{"compound": "Hf-O bond cleavage in the Hf(OH)₃-OTi(OH)₃ cluster model of doped or mixed HfO₂ by H₃PO₄ in aqueous solution", "system": "3 further explicit waters, etchant at 1 mol/L, an alternative to the lowest path found, a path on which the metal first binds the new group", "method": "ωB97M-V/SMD//B3LYP-D4", "remark": "this method missed its lab check; the metal has fewer neighbors than in many solids, so may react far more easily than its film; the metal may hold too few waters; ωB97M-V's barriers on metals are below measured ones; forms with a further bridge, which can be much lower, were left out", "largest free energy barrier at 25 °C measured from the reactants or any preceding minimum [kJ mol⁻¹]": 68.9}
{"compound": "SiO₂ layer on the (1-100) surface of GaN", "system": "Ga dangling bond (backed by three N) (charge 0; spin moment 1 μB; 0.7 Å into the GaN from the interface; nearest its centre are Ga at 0.0 Å, N at 2.0 Å and N at 2.0 Å) in a stack", "method": "PBEsol on HSE06 geometries", "remark": "atoms' shifts narrowly missed their lab check; one small model of the interface", "defect-induced O 1s XPS binding energy shift in the initial-state approximation, averaged over 2 atoms located 3.2 Å from the center of the defect [eV]": 0.11, "defect-induced Ga 2p XPS binding energy shift in the initial-state approximation, averaged over 2 atoms located 3.3 Å from the center of the defect [eV]": 0.02, "defect-induced N 1s BE shift in the initial-state approximation (one atom, 3.4 Å from the defect center) [eV]": 0.02}
{"compound": "BN", "space_group": "F-43m", "system": "C on B's site next to S on N's site, charge +1, spin 1/2, about C3v symmetry, nucleus: N with 4 B at 1.53 to 1.58 Å, 4.39 Å from the atom with the most spin, mean of 3 alike", "method": "r²SCAN on HSE06 geometries", "remark": "in a test radical the isotropic part was over 25% off the all-electron value", "¹⁴N isotropic hyperfine coupling constant [MHz]": 4.15, "¹⁴N anisotropic hyperfine constant b (A∥ = a + 2b) [MHz]": 0.42}
{"compound": "c-elemental silicon", "system": "Se_Si, neutral", "method": "HSE06 hybrid DFT", "remark": "rough, as its electronic state depends on the k-points; the force constants are rough", "Se–Si bond-stretching force constant (4 nearest Si neighbours) [eV/Å²]": 2.1}